DFT results

Re on the Zr site in m-ZrO₂ (spin magnetic moments of 2 and 3 μB in charge states +1 and 0, respectively) was studied in HSE, where its (0/+1) donor level above the valence band equals 2.96 eV and its (0/+1) donor level below the conduction band equals 2.33 eV. free-standing 2H-MoS₂ monolayer with Sn at the S site was studied in r2SCAN+rVV10 (remark: such values missed their lab check), where its (-1/0) acceptor level above the valence band equals 1.34 eV, its (-1/0) acceptor level below the conduction band equals 0.43 eV, its (0/-1) charge transition level relative to the vacuum level equals -4.82 eV, its (-2/-1) double acceptor level above the valence band equals 2.28 eV, its (-2/-1) double acceptor level below the conduction band equals -0.51 eV and its (-1/-2) charge transition level relative to the vacuum level equals -3.88 eV. Within DD-r2SCAN, C on O's site in alpha-quartz SiO2 [P3221] (net spin 2 μB at charge 0 and 1 μB at charge -1) is found to have a (-1/0) acceptor level above the valence band of 7.03 eV and a (-1/0) acceptor level below the conduction band of 3.55 eV. free-standing hexagonal BN monolayer with one B atom replaced by Bi was studied in dielectric-dependent range-separated hybrid r2SCAN (remark: such values missed their lab check), where its (-1/0) acceptor level above the valence band equals 6.52 eV and its (0/-1) charge transition level relative to the vacuum level equals -1.33 eV. Si on the N site in monoclinic InAl₇N₈ [Cm, No. 8] (chemically ordered alloy, 2a site, 4 Al neighbors, mean bond length 1.94 Å) was studied in r2SCAN with HSE06 band edges (remark: an unsure finite-size correction; the host's gap may be too narrow; this method missed its lab check), where its (+1/+5) transition level above the valence band equals 1.35 eV and its (+1/+5) transition level below the conduction band equals 3.18 eV. Rh on the Ga site in rhombohedral ZnInGaO₄ [R3m, No. 160] was studied in r2SCAN with HSE06 band edges (remark: less sure for a partly filled d or f shell; the host's gap may be too narrow), where its (+1/+2) double donor level above the valence band equals 0.71 eV, its (+1/+2) double donor level below the conduction band equals 2.32 eV, its (0/+1) donor level above the valence band equals 1.46 eV, its (0/+1) donor level below the conduction band equals 1.57 eV, its (-1/0) acceptor level above the valence band equals 2.88 eV and its (-1/0) acceptor level below the conduction band equals 0.15 eV. Within r2SCAN+rVV10 with spin–orbit coupling, B on Se's site in free-standing monolayer InSe (remark: such values missed their lab check) is found to have a (+1/+2) double donor level above the valence band of -0.61 eV, a (+1/+2) double donor level below the conduction band of 2.65 eV, a (+2/+1) charge transition level relative to the vacuum level of -6.85 eV, a (0/+1) donor level above the valence band of 0.44 eV, a (0/+1) donor level below the conduction band of 1.61 eV and a (+1/0) charge transition level relative to the vacuum level of -5.80 eV. Mg on Si's site in beta-Si3N4 [P63/m] was studied in G₀W₀@r2SCAN + r2SCAN relaxation energies (remark: the host's gap may be too narrow; not converged with the cell's size; not checked against measurements), where its (-2/-1) double acceptor level above the valence band equals 1.59 eV. The complex formed by an O vacancy and N on the O site in θ-Al₂O₃ [C2/m, No. 12] (most stable geometry for each charge state) was studied in HSE (remark: its two charges lie on unlike sites or axes; not checked against measurements), where its (-1/+1) transition level above the valence band equals 3.98 eV, its pressure coefficient of the (+1/-1) charge transition level with respect to the valence band edge equals -5 meV/GPa and its shift per unit pressure of the (+1/-1) trap depth measured from the conduction band edge, E_C − E_T equals 51 meV/GPa. Within r2SCAN+rVV10 with spin–orbit coupling, SH on Se's site in free-standing monolayer 2H-WSe2 (remark: such values missed their lab check) is found to have a (0/+1) donor level above the valence band of 0.82 eV, a (0/+1) donor level below the conduction band of 0.60 eV, a (+1/0) charge transition level relative to the vacuum level of -4.27 eV, a (-1/0) acceptor level above the valence band of 1.68 eV, a (-1/0) acceptor level below the conduction band of -0.27 eV and a (0/-1) charge transition level relative to the vacuum level of -3.41 eV. The Ga self-interstitial in beta-Ga₂O₃ (spin magnetic moments of 1 and 0 μB in charge states +2 and +1, respectively) was studied in DD-r2SCAN (remark: one charge is never the lowest (negative U)), where its (+1/+2) double donor level above the valence band equals 4.34 eV and its (+1/+2) double donor level below the conduction band equals 1.20 eV. The complex formed by a N vacancy and Si on the Ga site in GaN (total magnetic moment 1 μB for q = +3 and 0 μB for q = +2, metastable configuration at q = +3) was studied in r²SCAN (remark: one charge is never the lowest (negative U); the pair isn't bound at some charges; one charge would lose its carrier to a band; this method missed its lab check), where its (+2/+3) triple donor level above the valence band equals -0.44 eV and its (+2/+3) triple donor level below the conduction band equals 2.81 eV. Y on C's site in C [Fd-3m] was studied in HSE (remark: not converged with the cell's size; the host's gap may be too narrow; not checked against measurements), where its (0/+1) donor level above the valence band equals 1.01 eV, its (0/+1) donor level below the conduction band equals 4.29 eV, its (-1/0) acceptor level above the valence band equals 2.36 eV and its (-1/0) acceptor level below the conduction band equals 2.94 eV. Hf on the Al site in AlN (most stable geometry for each charge state) was studied in DD-r2SCAN (remark: the spin is unsure; not checked against measurements), where its (-1/0) acceptor level above the valence band equals 6.02 eV, its pressure coefficient of the (0/-1) charge transition level with respect to the valence band edge equals 10 meV/GPa and its shift per unit pressure of the (0/-1) trap depth measured from the conduction band edge, E_C − E_T equals 34 meV/GPa. N_O in amorphous In-Ga-Zn-O (In:Ga:Zn = 2:1:2) (original O-site coordination: 1 Zn + 3 In at 2.01, 2.08, 2.19 and 2.24 Å, respectively) was studied in HSE (remark: a learned potential made the glass; not checked against measurements, and a related check on crystals missed; one site in one model), where its (-1/+1) transition level above the valence band equals 1.71 eV. Within r2SCAN with HSE06 band edges, C at an interstitial site in tetragonal perovskite BaTiO₃ (remark: the perfect host is probably unstable at 0 K; a lower state may be missing; the host's gap is unsure) is found to have a (+2/+4) transition level above the valence band of 2.70 eV, a (+2/+4) transition level below the conduction band of 0.61 eV, a (0/+2) transition level above the valence band of 2.71 eV and a (0/+2) transition level below the conduction band of 0.60 eV.